Calculated properties

B4P3Sb [Amm2], neutral point defect V_P (site 1 of 2), simulation box of 64 atoms; r2SCAN+rVV10 (remark: doubtful: the moment doesn't fit the electron count, so bands are partly filled on this k-mesh); net spin magnetic moment per cell 0.500 μ_B; maximum spin magnetic moment on a single atom 0.097 μ_B
PbSe2Sr [P4/mmm]; PET-MAD-S 1.6 (machine-learned potential) (remark: without LO-TO splitting); highest Γ-point phonon frequency 154 cm^-1
(11-20)-oriented Na2P2Th surface [P-3m1], film thickness 10.9 Å; r2SCAN meta-GGA; electron affinity (EA) 2.51 eV
(111)-oriented Ca8Rh surface [Fm-3m], film thickness 6.4 Å; r2SCAN+SOC (remark: doubtful); electronic DOS in a window of about ±0.2 eV centered on the Fermi energy 0.863 states/eV per atom
ordered GaSe0.5S0.5, atomically thin sheet; r2SCAN meta-GGA; cell parameter a 3.679 angstrom; cell parameter along the b axis 6.363 angstrom; nearest-neighbor distance averaged over all atoms 2.368 angstrom; out-of-plane distance between the outermost atoms 4.835 angstrom; Se–neighbour distance averaged over the 3 closest atoms 2.451 angstrom
ordered Zn0.2Cd0.8Se [I-4]; DFT (PBEsol); enthalpy of formation -0.58 eV per atom
CaPS3 [C2/m], atomically thin sheet, 1-layer; rev-vdW-DF2; fraction of incident light absorbed by the unsupported film at 589 nm 0.000 %; fraction of incident light absorbed by the unsupported film at 193 nm 12.24 %
Ti5NbAl2C4 [P-3m1], Pb substituting for Al, 16.7% Pb; HSE06 hybrid DFT; electronic DOS in a window of about ±0.4 eV centered on the Fermi energy 0.251 states/eV per atom
N4NbO4Ta3 [C2]; RPA@r2SCAN; energy of mixing ΔE_mix (reference states: TaNO and NbNO, both in space group I41md) 0.810 meV atom⁻¹
AuNi, (001)-cut slab, thickness ~14 Å, Ag replacing the outermost Au atoms; HSE06 hybrid DFT (remark: doubtful); electron work function 4.06 eV
GaRuSc [P-62m]; rMS-RPBEl; electronic DOS in a window of about ±0.4 eV centered on the Fermi energy 0.517 states/eV per atom
BiO4Sc [P2/c]; r2SCAN meta-GGA; theoretical minimum vertical band gap 1.611 eV
O3PbZr [Imma], point defect Sc_Zr, site fraction 1/6; HSE06 hybrid DFT; theoretical largest gap near EF 3.013 eV; theoretical gap between the highest occupied and lowest unoccupied levels 0.000 eV
Cu2Se4SnZn [I-42m], point defect Co_Cu, site fraction 1/8; HSE12 (remark: doubtful: the moment doesn't fit the electron count, so bands are partly filled on this k-mesh); theoretical largest gap near EF 0.785 eV; theoretical gap between the highest occupied and lowest unoccupied levels 0.000 eV; net spin magnetic moment per cell 2.75 μ_B; maximum spin magnetic moment on a single atom 2.585 μ_B [expt.: undoped Cu2Se4SnZn (I-4): band gap = 1.04 eV]
B4Ir4RhY2 [Fmmm], point defect C_B, doped with 8.33% carbon; r2SCAN-L (remark: doubtful: the average over energy may be far from the value at the Fermi level itself, and can even change the other way); electronic DOS in a window of about ±0.4 eV centered on the Fermi energy 0.295 states/eV per atom
Nb8Fe [Fmmm], (001) surface, 20.5 Å film; HSE06 hybrid DFT; theoretical electronic band gap 0.00 eV
Mo2TaTi2W [P4/mmm]; optB88-vdW; electronic DOS in a window of about ±0.4 eV centered on the Fermi energy 1.321 states/eV per atom
Ir5MgSc6 [Immm]; DFT (PBEsol) (remark: without LO-TO splitting); highest Γ-point phonon frequency 360 cm^-1
angelellite (As2Fe4O11), point defect Sn_Fe (site 2 of 2), site fraction 1/8; r2SCAN meta-GGA (remark: not the ground state); net spin magnetic moment per cell 34 μ_B; maximum spin magnetic moment on a single atom 3.983 μ_B
(110)-oriented CoGaGeRu surface [F-43m], film thickness 4.2 Å; r2SCAN+rVV10; theoretical electronic band gap 0.00 eV
AlCrFeW [F-43m], point defect Ga_Al, site fraction 1/8; r2SCAN+rVV10; net spin magnetic moment per cell 8.05 μ_B
(101)-oriented Mn4MoV5 surface [P4/mmm], film thickness 11.3 Å; r2SCAN+rVV10; γ_surf 3.90 J/m²
NbIr [P4/mmm], Ta substituting for Nb, 1 in 16; HSE06 hybrid DFT; ΔE_sub -0.28 eV
Na2TaVSe4 [P-6m2], I substituting for Se (3-fold site), 1 in 16; PBEsol+DMFT (remark: doubtful: the result may owe much to the strain of another method's geometry); largest local d moment surviving at long times in the paramagnet 2.627 μ_B; highest instantaneous on-site magnetic moment of the d electrons 2.948 μ_B